Computed values

Measurements on unstrained BaF2 (fluorite, Fm-3m) find a band gap of 10.59 eV (low temperature). DD-PBE0 predicts that cubic BaF2 (Fm-3m) (-1.6% biaxial strain in the (110) plane) has a calculated electronic band gap of 11.40 eV.
DFT-LDA predicts that cubic TaMo$_2$ (Fd$\bar{3}$m) has a calculated electronic band gap of 0.00 eV.
hybrid DFT (HSE06) gives tetragonal Pt$_5$Cu (P4/mmm) (lattice fixed to that of Au$_5$Cu) a calculated electronic band gap of 0.00 eV.
hybrid DFT (HSE06) predicts that tetragonal Rb$_3$AuBr$_2$ (I4/mmm) (lattice fixed to that of Rb$_3$AuI$_2$) has a calculated electronic band gap of 3.49 eV.